DFT results

compound  symmetry  case  method  result
NbVRu  P4/nmm  99Ru Mössbauer spectrum  r2SCAN  isomer shift (IS) at the Ru site relative to Ru metal 0.13 mm/s; Ru quadrupole coupling constant 0.01 mm/s; zz component of the Ru electric-field-gradient tensor in its principal axis system 0.101 ×10²¹ V/m²; asymmetry parameter η of the Ru EFG tensor 0.00
NbRuAs  Pnma  99Ru Mössbauer spectrum  r2SCAN  isomer shift (IS) at the Ru site relative to Ru metal -0.50 mm/s; Ru quadrupole coupling constant -0.09 mm/s; zz component of the Ru electric-field-gradient tensor in its principal axis system -1.16 ×10²¹ V/m²; asymmetry parameter η of the Ru EFG tensor 0.39
Ru2MnSi  P4/mmm  99Ru Mössbauer spectrum  r2SCAN  isomer shift (IS) at the Ru site relative to Ru metal -0.32 mm/s; Ru quadrupole coupling constant -0.13 mm/s; zz component of the Ru electric-field-gradient tensor in its principal axis system -1.62 ×10²¹ V/m²; asymmetry parameter η of the Ru EFG tensor 0.03
RuAuZn  P4/nmm  99Ru Mössbauer spectrum  r2SCAN  isomer shift (IS) at the Ru site relative to Ru metal -0.13 mm/s; Ru quadrupole coupling constant -0.05 mm/s; zz component of the Ru electric-field-gradient tensor in its principal axis system -0.68 ×10²¹ V/m²; asymmetry parameter η of the Ru EFG tensor 0.00
Ce3Ru4Ge13  P42mc  99Ru Mössbauer spectrum  r2SCAN  isomer shift (IS) at the Ru site relative to Ru metal -0.35 mm/s; Ru quadrupole coupling constant 0.19 mm/s; zz component of the Ru electric-field-gradient tensor in its principal axis system 2.39 ×10²¹ V/m²
RuRh6Ga  P4/mmm  99Ru Mössbauer spectrum  r2SCAN  isomer shift (IS) at the Ru site relative to Ru metal -0.07 mm/s; Ru quadrupole coupling constant -0.04 mm/s; zz component of the Ru electric-field-gradient tensor in its principal axis system -0.49 ×10²¹ V/m²; asymmetry parameter η of the Ru EFG tensor 0.00
La4RuIn12  Im-3m  99Ru Mössbauer spectrum  r2SCAN  isomer shift (IS) at the Ru site relative to Ru metal -0.67 mm/s; Ru quadrupole coupling constant 0.00 mm/s
Y3RuIn5  P-62m  99Ru Mössbauer spectrum  r2SCAN  isomer shift (IS) at the Ru site relative to Ru metal -0.40 mm/s; Ru quadrupole coupling constant -0.20 mm/s; zz component of the Ru electric-field-gradient tensor in its principal axis system -2.53 ×10²¹ V/m²; asymmetry parameter η of the Ru EFG tensor 0.00
Cr5RuRh6  Immm  99Ru Mössbauer spectrum  r2SCAN  isomer shift (IS) at the Ru site relative to Ru metal 0.00 mm/s; Ru quadrupole coupling constant -0.15 mm/s; zz component of the Ru electric-field-gradient tensor in its principal axis system -1.91 ×10²¹ V/m²; asymmetry parameter η of the Ru EFG tensor 0.11
Sc5RuAg4  P4/mmm  99Ru Mössbauer spectrum  r2SCAN  isomer shift (IS) at the Ru site relative to Ru metal -0.08 mm/s; Ru quadrupole coupling constant 0.35 mm/s; zz component of the Ru electric-field-gradient tensor in its principal axis system 4.48 ×10²¹ V/m²; asymmetry parameter η of the Ru EFG tensor 0.00
RuZn5  Immm  99Ru Mössbauer spectrum  r2SCAN  isomer shift (IS) at the Ru site relative to Ru metal -0.66 mm/s; Ru quadrupole coupling constant -0.19 mm/s; zz component of the Ru electric-field-gradient tensor in its principal axis system -2.47 ×10²¹ V/m²; asymmetry parameter η of the Ru EFG tensor 0.55
SrRuIn4  Cmcm  99Ru Mössbauer spectrum  r2SCAN  isomer shift (IS) at the Ru site relative to Ru metal -0.50 mm/s; Ru quadrupole coupling constant -0.26 mm/s; zz component of the Ru electric-field-gradient tensor in its principal axis system -3.33 ×10²¹ V/m²; asymmetry parameter η of the Ru EFG tensor 0.44